Simulation summary

Crystal & Space group & System & Method & Remark & E_surf [J m⁻²] \\
\hline
Ba8Hf3Sb4O24 & Pm-3m & (210) surface & r²SCAN & may be polar & 1.39 \\
actinium palladium arsenide AcPd2As2 & I4/mmm & (103) surface & r²SCAN & - & 0.66 \\
CoAsP & Pbca & (001) surface, non-spin-polarized & r²SCAN & - & 1.12 \\
barium lanthanum antimonide BaLa3Sb3 & R3c & (21-31) surface & r²SCAN & - & 0.73 \\
indium tungsten oxide In6WO12 & R-3 & (0001) surface & r²SCAN & - & 0.78 \\
LiHTeO4 & Pc & (101) surface & r2SCAN+rVV10 & may be polar & 0.77 \\
HoTe3 & P21 & (001) surface & r2SCAN+D4 & - & 0.11 \\
tantalum tungsten carbide Ta5W2C5 & P4/nmm & (001) surface & r²SCAN & - & 1.60 \\
titanium niobium nitride Ti3NbN4 & Pm-3m & (100) surface & r²SCAN & - & 1.49 \\
LiCa6Mg4ScS12 & C2 & (132) surface & r2SCAN+rVV10 & - & 0.62 \\
Cs2HfW2TeO12 & C2/m & (101) surface & r²SCAN & may be polar & 1.33 \\
ZnIn16Al14SiP32 & P1 & (10-1) surface & r2SCAN+rVV10 & - & 0.99 \\
Y-Pd-Ga compound Y2PdGa & P21/m & (10-1) surface & r²SCAN & - & 0.96 \\
Mo2COS & Cmcm & (010) surface & r²SCAN & - & 0.04 \\
Ta6NbPdSe & P4/nmm & (001) surface & r2SCAN+rVV10 & - & 0.27 \\
Ba-Pd-Hg compound Ba3Pd8Hg & R3m & (01-12) surface & r²SCAN & - & 0.98 \\
PbIn15Se8S16 & Pm & (100) surface & r²SCAN & - & 0.42 \\
Ba3Sc2Te2O12 & Pn-3m & (210) surface & r²SCAN & may be polar & 1.37 \\
defect chalcopyrite CdAl2Se4 & I-4 & (101) surface & r2SCAN+rVV10 & may be polar & 0.63 \\
Rb12K12AgO6Cl11 & C2 & (100) surface & r2SCAN+rVV10 & - & 0.28 \\
BaMo3N6 & P-62m & (11-21) surface & r²SCAN & - & 0.35 \\
NiAs-type MgTe & P63/mmc & (10-10) surface & r2SCAN+rVV10 & - & 0.61 \\
LiB2PN4 & I-42m & (100) surface & r²SCAN & - & 1.38 \\
NaInGeO4 & Pnma & (101) surface & r²SCAN & - & 1.01 \\
scandium rhodium antimonide ScRh2Sb & I4/mmm & (112) surface & r²SCAN & - & 1.08 \\
titanium oxide Ti6O11 & C2/m & (20-3) surface & r²SCAN & - & 0.89 \\
Mg3Sc4O9 & C2/m & (001) surface & PBEsol & - & 1.05 \\
copper zirconium nitride CuZr2N3 & P63/mmc & (21-30) surface & r²SCAN & - & 1.62 \\
LuZr2NiPt2Sn2Bi & C2221 & (110) surface, no spin & r²SCAN & - & 1.64 \\
LaCrB4 & Pbam & (211) surface & r²SCAN & - & 1.99 \\
calcium lanthanum zirconium oxide CaLa2ZrO6 & P21 & (112) surface & r²SCAN & - & 1.05 \\
Li4CaMg2Si2N6 & P-1 & (1-10) surface & r²SCAN & - & 1.11 \\